Compound, System, Theory, Remark, Result
diamond (C), "Mo at a substitutional site, charge 0, spin 1, about Td symmetry, nucleus: Mo with 12 C at 1.86 to 2.59 Å, part of the defect and with the most spin", PBEsol on HSE06 geometries, "transition-metal guests' couplings missed their lab check; the orbital term is left out, and may be large", ⁹⁵Mo Fermi contact coupling 29.6 MHz; molybdenum-95 axial hyperfine coupling b (A∥ = a + 2b) 0.00 MHz
clean m-HfO2(-111), "S atom (bonded to H and C, and to Hf of the surface; donating an H bond to O) of intact adsorbed MeSH, 0.76 nm⁻² coverage", r²SCAN on r²SCAN+rVV10 geometries, "at best metastable, as a reacted form is lower", "ground-state QTAIM charge of S -0.17 e; Bader atomic charge q(S) in the core-hole final state, hole charge counted -0.12 e; Bader electron gain ΔN of the adsorbate in response to core ionization (overestimates the transferred charge) 0.24"
GaP, "S on the P site complexed with the Ga vacancy, charge 0, spin 1, about C3v symmetry, nucleus: Ga with 4 P at 2.36 Å, 4.59 Å from the atom with the most spin, mean of 6 alike", HSE06, the isotropic part lacks core polarization, gallium-69 contact hyperfine constant -4.42 MHz; anisotropic part (A∥ − a_iso)/2 of the ⁶⁹Ga hyperfine interaction -0.12 MHz
atomic I adsorbed on Al-terminated θ-CuAl2(001) precovered with 15.7 Al per nm², in-plane cell area 1.46 nm², rev-vdW-DF2, -, net Bader charge of the adsorbate -0.70 e; ΔΦ_ads 0.31 eV; ω_max of the adsorbate (harmonic) 125 1/cm
NH3-mediated hydrolytic cleavage of the silicon–hydrogen bond of Si(SiH3)(OH)2-H (a molecular model of silicon) in water, "3 additional explicit water molecules, 1 M etchant, associative mechanism", ωB97M-V/SMD//B3LYP-D4, this method missed its lab check, Gibbs energy of activation at 25 °C taken as the largest increase from the reactants or any preceding minimum 69.2 kJ mol⁻¹; base-10 logarithm of the per-bond Eyring rate in s⁻¹ at 25 °C and an etchant concentration of 1 mol L⁻¹ 0.7; decimal logarithm of the second-order Eyring rate coefficient per bond in dm³ mol⁻¹ s⁻¹ at 25 °C and infinite dilution 0.7
non-crystalline In-Zn oxide of metal composition In:Zn = 2:1, "O atom (bonded to 3 In and 1 Zn at 1.94 to 2.35 Å) (the higher in coupling of 2 such), pristine structure from quench run 3", r²SCAN, such values missed their lab check; a learned potential made the glass, nuclear quadrupole coupling constant C_Q of ¹⁷O 1.98 MHz; ηQ 0.42
polar orthorhombic (Pca21) Hf0.5Zr0.5O2 with Al on 12.5% of the cation sites and W on 6.25% of the cation sites, "zero stress, single Hf13Zr13Al4W2O64 SQS, homogeneous polarization switching via Pbcm, O ions crossing the cation planes", r²SCAN+rVV10, -, VTS per cation 31.89 Å³; theoretical E_gap (at the transition state) 2.24 eV
non-crystalline Ga-Zn oxide of metal composition Ga:Zn = 1:1, "Zn atom (bonded to 4 O at 1.89 to 2.22 Å), pristine structure from quench run 7", HSE06 on r²SCAN geometries, such values missed their lab check; a learned potential made the glass, C_Q (e²qQ/h) of ⁶⁷Zn 46.0 MHz
"GaN (wurtzite), Be content 25% and Sn content 25% of cation sites", "no applied stress, one quasirandom Ga24Be12Sn12N48 supercell, lowest-energy route found for polarity inversion of 48 f.u., path unconstrained", LDA, not checked against measurements, polarisation switching barrier 95.0 meV per formula unit
Pd_6/θ-TaN(0001) with 1 ML NH occupying the next N sites, "lowest total energy among the structures sampled, no cluster-surface reaction", RPBE, "the same calculation in r2SCAN+rVV10 missed its lab check; a larger cell may hold a lower, longer shape; an idealized termination", "Eb/n relative to isolated adatoms (positive = attractive) 1.34 eV; detachment energy of one atom to an isolated adatom 2.00 eV; per-atom atomization energy of the supported cluster, to free atoms and the bare surface 1.68 eV; dissociation energy into adsorbed 3-atom and 3-atom clusters 2.65 eV"
"SiCl2CH2CHCH2_ad → CH2CHCH2_ad + SiCl2_ad on NiSi(010) (Ni/Si-term., b < a < c)", -, rev-vdW-DF2, this method missed its lab check; the saddle has no imaginary mode on a rigid slab, activation barrier relative to the adsorbed reactant 1.08 eV
"hydroxylated wurtzite ZnO(0001), with 5.6 bridging OH per nm²", "reaction OH* + H2S → SH* + H2O (surface group's replacement), 1.08 nm² cell", r²SCAN+rVV10, not checked against measurements; a barrierless path may exist; a higher saddle may lie on the way; the polar slab has an unscreened field; the product isn't quite the equation's; the saddle covers only a later part of the step, forward barrier from the beginning of the reaction path 0.36 eV; TS energy vs. separated reactants -1.41 eV